Within a photodiode's simulation (drift-diffusion, with HSE06's gap and AMSET on r²SCAN's bands), Ba3SiO [Pnma] is found to have a photodiode bandwidth of 1.75 GHz, a bandwidth-efficiency product of 1.75 GHz, a saturation current density of 181.1 A/cm² and a quantum efficiency at 193 nm of 100 %. anti-PbCl2-type rubidium sulphide was studied in r²SCAN+rVV10, where its computed band gap equals 2.61 eV. Within r²SCAN, orthorhombic Ti<sub>2</sub>PbCaO<sub>6</sub> [#26] is found to have a volume of 11.9 Å³/atom. monoclinic V<sub>3</sub>Si<sub>2</sub>O<sub>8</sub> [#14] was studied in r²SCAN+U+rVV10, where its magnetic moment equals 0.00 μB/atom. Within HSE06, orthorhombic PbBi<sub>2</sub>Nb<sub>2</sub>O<sub>9</sub> (lead bismuth niobate) [#36] is found to have a computed least direct gap of 3.87 eV. Within r²SCAN, Cu3PSe2S2 [Pmn21] is found to have a volume of 18.6 Å³/atom. rhombohedral GaMg<sub>2</sub>SbO<sub>6</sub> [#146] was studied in HSE06, where its computed band gap equals 5.14 eV. tetragonal MnNb<sub>2</sub>B<sub>2</sub> [#127] was studied in r²SCAN, from the optical spectrum, where its plasma energy of the free electrons equals 2.68 eV. tetragonal AlW [#129] was studied in the Boltzmann equation for a metal (on r²SCAN's electron-phonon coupling, with PBEsol's spin-orbit correction), where its mean free path of electrons at 300 K in r2SCAN, with any correction for spin-orbit coupling equals 8.4 nm, its phonon-limited resistivity at 300 K equals 18.15 μΩ cm, its resistivity at 300 K of a square wire 8 nm wide in r2SCAN, with any correction for spin-orbit coupling equals 30.3 μΩ cm, its Drude lifetime of the electrons at 300 K in r2SCAN, with any correction for spin-orbit coupling equals 14.0 fs, its ratio of the highest to the lowest resistivity by direction in r2SCAN, with any correction for spin-orbit coupling equals 2.83 and its phonon-limited resistivity at 300 K along the best direction in r2SCAN, with any correction for spin-orbit coupling equals 14.24 μΩ cm. Within r²SCAN, monoclinic Sc<sub>2</sub>Br<sub>2</sub>Cl [#12] is found to have a formation energy of -1.76 eV/atom. MgBeSi2P4 [I-4] was studied in HSE06, where its formation energy equals -0.42 eV/atom. ilmenite-type VCuO<sub>3</sub> [#148] was studied in r²SCAN's bands fitted to HSE06's (with spin-orbit coupling), where its band gap of the bands used, in HSE06 with spin-orbit coupling equals 1.55 eV. Within r²SCAN, tetragonal In<sub>2</sub>Se<sub>2</sub>S [#109] is found to have a bulk modulus of 19 GPa. orthorhombic Ti<sub>2</sub>SrBa<sub>2</sub>O<sub>7</sub> [#42] was studied in HSE06, where its computed least direct gap equals 4.05 eV, its computed band gap with spin-orbit coupling equals 3.82 eV, its density equals 5.70 g/cm³ and its energy above competing phases equals 21 meV/atom. Within G0W0@r²SCAN, MgBe2Se3 [Cc] is found to have an electrons' onset of fast impact ionisation by G0W0 of 8.77 eV, a computed band gap by G0W0, as the ionisation rates use it of 4.38 eV, a holes' onset of fast impact ionisation by G0W0 of 12.1 eV and a lifetime of electrons 15 eV above the conduction bottom by G0W0 of 0.69 fs. monoclinic SnHf<sub>3</sub>O<sub>8</sub> [#3] was studied in r²SCAN, where its magnetic moment equals 0.00 μB/atom.